Simulation summary

Q: What does r2SCAN+rVV10 give for Ag8Cd4FeSn3Se12S4 (Cm)?
A: The ρ is 5.58 g cm⁻³, the formation energy with respect to competing phases is 49 meV atom⁻¹, the cohesive energy is 3.20 eV/atom and the N(E_F) is 0.21 per eV per atom.

Q: What does r2SCAN+rVV10 give for silicon monotelluride (C2/m)?
A: The ρ is 4.15 g cm⁻³, the formation energy with respect to competing phases is 118 meV atom⁻¹, the cohesive energy is 3.61 eV/atom and the N(E_F) is 0.11 per eV per atom.

Task: estimate the DFT (LDA) result for Ti3ON (R3c).
Answer: ρ 5.44 g cm⁻³, formation energy with respect to competing phases 33 meV atom⁻¹ and N(E_F) 0.67 per eV per atom

Task: estimate the DFT-r2SCAN result for HfCu2 (P6/mmm).
Answer: ρ 11.48 g cm⁻³, formation energy with respect to competing phases 41 meV atom⁻¹, cohesive energy 4.88 eV/atom and N(E_F) 0.41 per eV per atom

Q: What does DFT-PBEsol give for YTaN2 (Pnma)?
A: The ρ is 10.09 g cm⁻³, the formation energy with respect to competing phases is 17 meV atom⁻¹ and the N(E_F) is 0.21 per eV per atom.

Task: estimate the DFT-r2SCAN result for AcMgIn2 (Pnma).
Answer: ρ 6.66 g cm⁻³, formation energy with respect to competing phases 31 meV atom⁻¹, cohesive energy 3.01 eV/atom and N(E_F) 0.49 per eV per atom

Q: What does r2SCAN+rVV10 give for ZrTiS6 (Pm)?
A: The ρ is 3.48 g cm⁻³, the formation energy with respect to competing phases is 17 meV atom⁻¹ and the cohesive energy is 4.95 eV/atom.

Q: What does DFT-PBEsol give for VAgAl (P4/nmm)?
A: The ρ is 6.92 g cm⁻³, the formation energy with respect to competing phases is -15 meV atom⁻¹ and the N(E_F) is 0.43 per eV per atom.

Q: What does DFT-r2SCAN give for La4Zn2O (Fd-3m)?
A: The ρ is 6.61 g cm⁻³, the formation energy with respect to competing phases is 32 meV atom⁻¹, the cohesive energy is 4.12 eV/atom and the N(E_F) is 0.47 per eV per atom.

Q: What does r2SCAN+rVV10 give for Mg3Ga2Se6 (R3)?
A: The ρ is 3.98 g cm⁻³, the formation energy with respect to competing phases is 55 meV atom⁻¹ and the cohesive energy is 3.59 eV/atom.

Task: estimate the DFT-r2SCAN result for TiMn2 Laves phase.
Answer: ρ 6.16 g cm⁻³, formation energy with respect to competing phases -41 meV atom⁻¹, cohesive energy 3.85 eV/atom and N(E_F) 0.56 per eV per atom

Task: estimate the DFT-r2SCAN result for Ba12PtAu6 (Im-3).
Answer: ρ 6.66 g cm⁻³, formation energy with respect to competing phases 123 meV atom⁻¹, cohesive energy 3.18 eV/atom and N(E_F) 1.00 per eV per atom